Calculated properties

Sb in place of one Nb atom 0.7 Å below the Si-terminated NbSi2(10-12) surface (Sb relaxes off the site) was studied in BEEF-vdW on rescaled rev-vdW-DF2 geometries (remark: the same calculation in rev-vdW-DF2 missed its lab check on pure metals), where its substitution energy (Sb taken from gaseous SbH3 minus 3/2 H2, Nb returned to solid Nb) equals 0.04 eV.

copper incorporated substitutionally at one lattice site 2.0 Å into ferromagnetic nickel from its (111) surface was studied in rev-vdW-DF2 (remark: this method missed its lab check on pure metals), where its substitution energy (Cu taken from solid Cu, Ni returned to ferromagnetic solid Ni) equals 0.16 eV and its segregation energy (from the like site 4.0 Å deep, negative if this site is favored) equals -0.03 eV.

Within BEEF-vdW on rescaled rev-vdW-DF2 geometries, Ta-substituted Ru(0001) (one host atom replaced in the top layer) (remark: the same calculation in rev-vdW-DF2 missed its lab check on pure metals) is found to have a substitution energy (Ta taken from solid Ta, Ru returned to solid Ru) of -0.88 eV and a segregation energy (from the like site 4.2 Å deep, negative if this site is favored) of -0.20 eV.

substitutional Ag at a site 2.1 Å below the Mo(110) surface was studied in BEEF-vdW on rescaled rev-vdW-DF2 geometries (remark: the same calculation in rev-vdW-DF2 missed its lab check on pure metals), where its substitution energy (Ag taken from solid Ag, Mo returned to solid Mo) equals 2.09 eV and its segregation energy (from the like site 4.4 Å deep, negative if this site is favored) equals 0.09 eV.

Ta in place of one Ni atom 3.8 Å below the Si-terminated NiSi2(111) surface was studied in RPBE on rescaled rev-vdW-DF2 geometries (remark: the same calculation in rev-vdW-DF2 missed its lab check on pure metals; a whole plane shifted sideways, so it may depend on the slab's size), where its substitution energy (Ta taken from solid Ta, Ni returned to ferromagnetic solid Ni) equals 2.51 eV.

Within BEEF-vdW on rescaled rev-vdW-DF2 geometries, N in place of one Si atom 5.4 Å below the Si-terminated C49-TiSi2(021) surface (axes a < c < b, N relaxes off the site) (remark: the same calculation in rev-vdW-DF2 missed its lab check on pure metals; the real surface would probably be partly covered by its own adatoms) is found to have a substitution energy (N taken from gaseous NH3 minus 3/2 H2, Si returned to solid Si) of 2.54 eV.

Within RPBE on rescaled rev-vdW-DF2 geometries, one zinc atom incorporated on the silicon sublattice of CoSi at 0.6 Å below the Co/Si-terminated (100) face (remark: the same calculation in rev-vdW-DF2 missed its lab check on pure metals; the clean slab may be magnetic) is found to have a substitution energy (Zn taken from solid Zn, Si returned to solid Si) of 1.00 eV.

Within r2SCAN+rVV10 on rescaled rev-vdW-DF2 geometries, one substitutional boron atom on the molybdenum sublattice 4.6 Å below the hexagonal MoSi2(10-11) surface terminated by silicon (B displaced from the lattice site after relaxation) (remark: the same calculation in rev-vdW-DF2 missed its lab check on pure metals; metastable, as the impurity lies lower away from the site) is found to have a substitution energy (B taken from gaseous BH3 minus 3/2 H2, Mo returned to solid Mo) of 3.94 eV.

substitutional Mo at a top-layer Si site of the Si-terminated ZrSi2(021) surface (axes c < a < b) was studied in RPBE on rescaled rev-vdW-DF2 geometries (remark: the same calculation in rev-vdW-DF2 missed its lab check on pure metals), where its substitution energy (Mo taken from solid Mo, Si returned to solid Si) equals 2.58 eV and its segregation energy (from the like site 5.6 Å deep, negative if this site is favored) equals 0.64 eV.

As substituting for one Rh atom 0.7 Å beneath the stepped Rh(211) surface was studied in r2SCAN+rVV10 on rescaled rev-vdW-DF2 geometries (remark: the same calculation in rev-vdW-DF2 missed its lab check on pure metals; the slab may have a lower magnetic state), where its substitution energy (As taken from gaseous AsH3 minus 3/2 H2, Rh returned to solid Rh) equals -2.34 eV and its segregation energy (from the like site 4.5 Å deep, negative if this site is favored) equals -1.71 eV.

Within BEEF-vdW on rescaled rev-vdW-DF2 geometries, a single P_Si defect 2.5 Å beneath the Si-terminated t-WSi2(112) surface (remark: the same calculation in rev-vdW-DF2 missed its lab check on pure metals) is found to have a substitution energy (P taken from gaseous PH3 minus 3/2 H2, Si returned to solid Si) of -0.10 eV and a segregation energy (from the like site 4.4 Å deep, negative if this site is favored) of -0.02 eV.

substitutional Ag at a top-layer Al site of the Al-terminated RuAl(100) surface was studied in r2SCAN+rVV10 on rescaled rev-vdW-DF2 geometries (remark: the same calculation in rev-vdW-DF2 missed its lab check on pure metals), where its substitution energy (Ag taken from solid Ag, Al returned to solid Al) equals 1.65 eV and its segregation energy (from the like site 5.8 Å deep, negative if this site is favored) equals -2.07 eV.

one tungsten atom incorporated on the cobalt sublattice of CoSi2 at 3.8 Å below the Co/Si-terminated (110) face was studied in RPBE on rescaled rev-vdW-DF2 geometries (remark: the same calculation in rev-vdW-DF2 missed its lab check on pure metals; metastable, as the impurity lies lower away from the site), where its substitution energy (W taken from solid W, Co returned to ferromagnetic solid Co) equals 2.49 eV.

Within rev-vdW-DF2, Ru in place of one Si atom 4.9 Å below the Ni/Si-terminated NiSi(111) surface (axes b < a < c) (remark: this method missed its lab check on pure metals) is found to have a substitution energy (Ru taken from solid Ru, Si returned to solid Si) of 2.47 eV.

substitutional Cu at a site 2.4 Å below the Al(111) surface was studied in BEEF-vdW on rescaled rev-vdW-DF2 geometries (remark: the same calculation in rev-vdW-DF2 missed its lab check on pure metals), where its substitution energy (Cu taken from solid Cu, Al returned to solid Al) equals -0.09 eV and its segregation energy (from the like site 4.7 Å deep, negative if this site is favored) equals 0.00 eV.

Ru/Si-terminated RuSi(110) (CsCl structure) with one Si atom at a depth of 2.1 Å replaced by Mo was studied in BEEF-vdW on rescaled rev-vdW-DF2 geometries (remark: the same calculation in rev-vdW-DF2 missed its lab check on pure metals), where its substitution energy (Mo taken from solid Mo, Si returned to solid Si) equals 1.62 eV and its segregation energy (from the like site 4.2 Å deep, negative if this site is favored) equals -0.57 eV.

Within BEEF-vdW on rescaled rev-vdW-DF2 geometries, substitutional P at the Ir site 0.6 Å below the Si-terminated IrSi(011) surface (cell edges b₀ < a₀ < c₀, P sits off the site in the optimized structure) (remark: the same calculation in rev-vdW-DF2 missed its lab check on pure metals) is found to have a substitution energy (P taken from gaseous PH3 minus 3/2 H2, Ir returned to solid Ir) of 0.83 eV.

N-substituted TaSi2(10-12) (Si-terminated, one Si → N, site depth 0.4 Å) (N displaced from the lattice site after relaxation) was studied in RPBE on rescaled rev-vdW-DF2 geometries (remark: the same calculation in rev-vdW-DF2 missed its lab check on pure metals), where its substitution energy (N taken from gaseous NH3 minus 3/2 H2, Si returned to solid Si) equals 1.21 eV and its segregation energy (from the like site 4.2 Å deep, negative if this site is favored) equals -2.16 eV.

Cu-substituted PtSi(011) (Si-terminated, one Si → Cu, site depth 1.9 Å) (unit cell with b < a < c) was studied in RPBE on rescaled rev-vdW-DF2 geometries (remark: the same calculation in rev-vdW-DF2 missed its lab check on pure metals), where its substitution energy (Cu taken from solid Cu, Si returned to solid Si) equals 0.87 eV and its segregation energy (from the like site 5.1 Å deep, negative if this site is favored) equals 0.35 eV.

Within r2SCAN+rVV10 on rescaled rev-vdW-DF2 geometries, gallium incorporated substitutionally at one lattice site 1.9 Å into ferromagnetic cobalt from its (0001) surface (remark: the same calculation in rev-vdW-DF2 missed its lab check on pure metals) is found to have a substitution energy (Ga taken from gaseous GaH3 minus 3/2 H2, Co returned to ferromagnetic solid Co) of -1.63 eV and a segregation energy (from the like site 4.0 Å deep, negative if this site is favored) of 0.18 eV.

Within RPBE on rescaled rev-vdW-DF2 geometries, Pt substituting for one Ir atom 2.2 Å beneath the stepped Ir(211) surface (remark: the same calculation in rev-vdW-DF2 missed its lab check on pure metals) is found to have a substitution energy (Pt taken from solid Pt, Ir returned to solid Ir) of 0.21 eV and a segregation energy (from the like site 4.6 Å deep, negative if this site is favored) of -0.06 eV.

one copper atom incorporated on the aluminum sublattice of NiAl at 2.1 Å below the Al/Ni-terminated (110) face was studied in r2SCAN+rVV10 on rescaled rev-vdW-DF2 geometries (remark: the same calculation in rev-vdW-DF2 missed its lab check on pure metals), where its substitution energy (Cu taken from solid Cu, Al returned to solid Al) equals 1.37 eV and its segregation energy (from the like site 4.2 Å deep, negative if this site is favored) equals 0.17 eV.

one silicon atom incorporated on the aluminum sublattice of IrAl at 2.2 Å below the Al/Ir-terminated (110) face was studied in rev-vdW-DF2 (remark: this method missed its lab check on pure metals), where its substitution energy (Si taken from solid Si, Al returned to solid Al) equals 0.62 eV and its segregation energy (from the like site 4.4 Å deep, negative if this site is favored) equals -0.35 eV.

Within BEEF-vdW on rescaled rev-vdW-DF2 geometries, substitutional I at a site 3.9 Å below the Pd(100) surface (remark: the same calculation in rev-vdW-DF2 missed its lab check on pure metals) is found to have a substitution energy (I taken from gaseous HI minus ½ H2, Pd returned to solid Pd) of 0.20 eV.

Within BEEF-vdW on rescaled rev-vdW-DF2 geometries, substitutional Pt at a site 4.6 Å below the W(100) surface (remark: the same calculation in rev-vdW-DF2 missed its lab check on pure metals) is found to have a substitution energy (Pt taken from solid Pt, W returned to solid W) of 0.86 eV.

Within BEEF-vdW on rescaled rev-vdW-DF2 geometries, Hf-substituted θ-CuAl2(001) (Al-terminated, one Al → Hf, site depth 4.7 Å) (remark: the same calculation in rev-vdW-DF2 missed its lab check on pure metals) is found to have a substitution energy (Hf taken from solid Hf, Al returned to solid Al) of -0.35 eV.

W on Ti's site in amorphous Ti47N33O20 (mean over sites) was studied in RPBE on r2SCAN geometries (remark: not checked against measurements; a learned potential made the glass), where its substitution energy (against bulk W and bulk Ti) equals 2.76 eV.

Mg occupying a single Si vacancy 3.1 Å below the δ-Ni2Si(100) surface with Ni termination (unit cell with b < a < c) was studied in r2SCAN+rVV10 on rescaled rev-vdW-DF2 geometries (remark: the same calculation in rev-vdW-DF2 missed its lab check on pure metals; the clean slab may be magnetic), where its substitution energy (Mg taken from solid Mg, Si returned to solid Si) equals 1.76 eV.

Within r2SCAN+rVV10 on rescaled rev-vdW-DF2 geometries, In in place of one Al atom 4.0 Å below the Al-terminated Al3Ti(110) surface (remark: the same calculation in rev-vdW-DF2 missed its lab check on pure metals; not fully relaxed) is found to have a substitution energy (In taken from gaseous InH3 minus 3/2 H2, Al returned to solid Al) of -1.19 eV.

Si-substituted Al3Ta(110) (Al-terminated, one Al → Si, site depth 1.1 Å) was studied in rev-vdW-DF2 (remark: this method missed its lab check on pure metals), where its substitution energy (Si taken from solid Si, Al returned to solid Al) equals 0.13 eV and its segregation energy (from the like site 4.0 Å deep, negative if this site is favored) equals 0.01 eV.

Mo-substituted Cu(110) (one host atom replaced in the top layer) was studied in r2SCAN+rVV10 on rescaled rev-vdW-DF2 geometries (remark: the same calculation in rev-vdW-DF2 missed its lab check on pure metals; magnetic, but relaxed without spin), where its substitution energy (Mo taken from solid Mo, Cu returned to solid Cu) equals 2.78 eV and its segregation energy (from the like site 3.7 Å deep, negative if this site is favored) equals 0.89 eV.

one ruthenium atom incorporated on the scandium sublattice of Al3Sc at 4.9 Å below the Al/Sc-terminated (111) face was studied in r2SCAN+rVV10 on rescaled rev-vdW-DF2 geometries (remark: the same calculation in rev-vdW-DF2 missed its lab check on pure metals), where its substitution energy (Ru taken from solid Ru, Sc returned to solid Sc) equals 1.65 eV.